wurtzite CoO(0001) with 5.7 bridging OH per nm² (a model of cobalt's native oxide), bis(tert-butylimido)bis(dimethylamido)molybdenum adsorbed, 1.40 nm² cell; transition-state theory on optB88-vdW//r2SCAN+rVV10 (remark: not checked against measurements; this method nearly closes the oxide's gap); molecular desorption activation energy from the local Arrhenius slope at 250 °C 1.70 eV; common logarithm of k_des in s⁻¹ for the molecularly adsorbed species leaving intact at 150 °C 2.9; common logarithm of k_des in s⁻¹ for the molecularly adsorbed species leaving intact at 250 °C 6.8; common logarithm of k_des in s⁻¹ for the molecularly adsorbed species leaving intact at 350 °C 9.4; common logarithm of k_des in s⁻¹ for the molecularly adsorbed species leaving intact at 450 °C 11.3
SiOCH, modeled as methylated amorphous SiO2 with 2.8 Si-CH3 and 1.4 OH per nm², trihydrido(trimethylamine)aluminium adsorbed on a full inhibitor layer of (dimethylamino)trimethylsilane (bound by SiMe3(NMe2) + H* → SiC3H9* + C2H7N; 0.7 per nm²), 1.45 nm² supercell; transition-state theory on optB88-vdW//r2SCAN+rVV10 (remark: not checked against measurements; one patch of a glass that a learned potential made; the slab may have a lower form; with estimated vibrations); molecular desorption activation energy from the local Arrhenius slope at 250 °C 0.59 eV; common logarithm of k_des in s⁻¹ for the molecularly adsorbed species leaving intact at 150 °C 9.4; common logarithm of k_des in s⁻¹ for the molecularly adsorbed species leaving intact at 250 °C 10.7; common logarithm of k_des in s⁻¹ for the molecularly adsorbed species leaving intact at 350 °C 11.6
hydroxylated (0001) surface of hexagonal La2O3 with 10.0 OH groups per nm², MoCl5 adsorbed on a full inhibitor layer of aniline (bound by aniline + OH* → C6H6N* + H2O; 3.3 per nm²), less one molecule per cell,, 1.20 nm² supercell; transition-state theory on optB88-vdW//r2SCAN+rVV10 (remark: not checked against measurements; the adsorbed precursor is ionized, so this holds only at about one per cell; the slab has a lower form; the surface has many forms, and lower ones may exist; with estimated vibrations); molecular desorption activation energy from the local Arrhenius slope at 400 °C 1.29 eV; common logarithm of k_des in s⁻¹ for the molecularly adsorbed species leaving intact at 250 °C 4.1; common logarithm of k_des in s⁻¹ for the molecularly adsorbed species leaving intact at 400 °C 6.9; common logarithm of k_des in s⁻¹ for the molecularly adsorbed species leaving intact at 550 °C 8.6
amorphous HfO2 surface with an OH density of 6.7 nm⁻², trimethylgallium adsorbed on a full inhibitor layer of aniline (bound by aniline + OH* → C6H6N* + H2O; 4.2 per nm²), 1.19 nm² supercell; transition-state theory on rev-vdW-DF2//r2SCAN+rVV10 (remark: not checked against measurements; one patch of a glass that a learned potential made; with estimated vibrations); molecular desorption activation energy from the local Arrhenius slope at 250 °C 0.34 eV; common logarithm of k_des in s⁻¹ for the molecularly adsorbed species leaving intact at 150 °C 12.0; common logarithm of k_des in s⁻¹ for the molecularly adsorbed species leaving intact at 250 °C 12.8
amorphous Al2O3 with 7.2 × 10¹⁴ F atoms/cm², bis(cyclopentadienyl)ruthenium adsorbed, 1.11 nm² supercell; transition-state theory on optB88-vdW//r2SCAN+rVV10 (remark: not checked against measurements; one patch of a glass that a learned potential made; the slab has a lower form); molecular desorption activation energy from the local Arrhenius slope at 250 °C 0.96 eV; common logarithm of k_des in s⁻¹ for the molecularly adsorbed species leaving intact at 150 °C 5.2; common logarithm of k_des in s⁻¹ for the molecularly adsorbed species leaving intact at 250 °C 7.4; common logarithm of k_des in s⁻¹ for the molecularly adsorbed species leaving intact at 350 °C 8.9; common logarithm of k_des in s⁻¹ for the molecularly adsorbed species leaving intact at 450 °C 9.9
Ru(0001)-(2×2)-O (0.25 ML, hcp sites), MoO2Cl2 adsorbed on a full inhibitor layer of butanethiol (bound by BuSH → C4H9S* + ½ H2; 5.7 per nm²), less one molecule per cell,, 1.76 nm² supercell; transition-state theory on r2SCAN+rVV10 (remark: not checked against measurements; it binds more strongly between the inhibitors; rates may be too high at low temperature; the reference layer relaxed to a lower form; with estimated vibrations); molecular desorption activation energy from the local Arrhenius slope at 400 °C 0.50 eV; log10 of the frequency factor for molecular desorption in s⁻¹ at 400 °C 16.4; common logarithm of k_des in s⁻¹ for the molecularly adsorbed species leaving intact at 250 °C 11.6; common logarithm of k_des in s⁻¹ for the molecularly adsorbed species leaving intact at 400 °C 12.7
bare tungsten(110), MoF6 adsorbed on a full inhibitor layer of butanal (bound by butanal → C4H7O* + ½ H2; 4.0 per nm²), less one molecule per cell,, 1.48 nm² supercell; transition-state theory on optB88-vdW//r2SCAN+rVV10 (remark: not checked against measurements; with estimated vibrations); molecular desorption activation energy from the local Arrhenius slope at 400 °C 2.78 eV; common logarithm of k_des in s⁻¹ for the molecularly adsorbed species leaving intact at 250 °C -10.3; common logarithm of k_des in s⁻¹ for the molecularly adsorbed species leaving intact at 400 °C -4.3; common logarithm of k_des in s⁻¹ for the molecularly adsorbed species leaving intact at 550 °C -0.5
Si(100)-(2×1):NH2,H (one pair per dimer, NH2 confined to one side of the dimer row), bis(ethylcyclopentadienyl)ruthenium adsorbed on a full inhibitor layer of butanethiol (bound by BuSH + NH2* → C4H9S* + NH3; 3.4 per nm²), less one molecule per cell,, 1.18 nm² supercell; transition-state theory on HSE06-D3(BJ)//r2SCAN+rVV10 (remark: not checked against measurements; crowded by its periodic images; with estimated vibrations); molecular desorption activation energy from the local Arrhenius slope at 250 °C 1.06 eV; common logarithm of k_des in s⁻¹ for the molecularly adsorbed species leaving intact at 150 °C 5.6; common logarithm of k_des in s⁻¹ for the molecularly adsorbed species leaving intact at 250 °C 8.1; common logarithm of k_des in s⁻¹ for the molecularly adsorbed species leaving intact at 350 °C 9.7
bare copper(111), H2O adsorbed on a full inhibitor layer of isopropanol (bound by iPrOH → C3H7O* + ½ H2; 3.4 per nm²), 1.48 nm² supercell; transition-state theory on r2SCAN+rVV10 (remark: this method missed its lab check on layers' densities and losses); molecular desorption activation energy from the local Arrhenius slope at 250 °C 0.30 eV; log10 of the frequency factor for molecular desorption in s⁻¹ at 250 °C 14.1; common logarithm of k_des in s⁻¹ for the molecularly adsorbed species leaving intact at 150 °C 10.5; common logarithm of k_des in s⁻¹ for the molecularly adsorbed species leaving intact at 250 °C 11.2; common logarithm of k_des in s⁻¹ for the molecularly adsorbed species leaving intact at 350 °C 11.6; common logarithm of k_des in s⁻¹ for the molecularly adsorbed species leaving intact at 450 °C 11.9
bare molybdenum(110), MoF6 adsorbed on a full inhibitor layer of aniline (bound by aniline → C6H6N* + ½ H2; 2.6 per nm²), 1.54 nm² supercell; transition-state theory on rev-vdW-DF2//r2SCAN+rVV10 (remark: not checked against measurements; each molecule is taken to wait as the bound ion; the adsorbed precursor is ionized, so this holds only at about one per cell; with estimated vibrations); molecular desorption activation energy from the local Arrhenius slope at 400 °C 1.57 eV; common logarithm of k_des in s⁻¹ for the molecularly adsorbed species leaving intact at 250 °C 0.2; common logarithm of k_des in s⁻¹ for the molecularly adsorbed species leaving intact at 400 °C 3.6; common logarithm of k_des in s⁻¹ for the molecularly adsorbed species leaving intact at 550 °C 5.7
bare TaN(100) (cubic, distorted), MoO2Cl2 adsorbed on a full inhibitor layer of aniline (bound by aniline → C6H6N* + ½ H2; 3.9 per nm²), less one molecule per cell,, 1.54 nm² supercell; transition-state theory on r2SCAN+rVV10 (remark: not checked against measurements; its electronic state is in doubt; the ideal slab's distortion is peculiar to this cell; with estimated vibrations); molecular desorption activation energy from the local Arrhenius slope at 400 °C 5.97 eV; log10 of the frequency factor for molecular desorption in s⁻¹ at 400 °C 19.8; common logarithm of k_des in s⁻¹ for the molecularly adsorbed species leaving intact at 250 °C -37.8; common logarithm of k_des in s⁻¹ for the molecularly adsorbed species leaving intact at 400 °C -24.9; common logarithm of k_des in s⁻¹ for the molecularly adsorbed species leaving intact at 550 °C -16.8
a-MoO3 with 4.1 OH/nm² (Mo native oxide model), tricarbonyl(trimethylenemethane)ruthenium adsorbed on a full inhibitor layer of butanethiol (bound by BuSH + OH* → C4H9S* + H2O; 4.1 per nm²), 1.46 nm² supercell; transition-state theory on r2SCAN+rVV10 (remark: not checked against measurements; one patch of a glass that a learned potential made; with estimated vibrations); molecular desorption activation energy from the local Arrhenius slope at 250 °C 0.63 eV; log10 of the frequency factor for molecular desorption in s⁻¹ at 250 °C 17.6; common logarithm of k_des in s⁻¹ for the molecularly adsorbed species leaving intact at 150 °C 10.0; common logarithm of k_des in s⁻¹ for the molecularly adsorbed species leaving intact at 250 °C 11.4; common logarithm of k_des in s⁻¹ for the molecularly adsorbed species leaving intact at 350 °C 12.4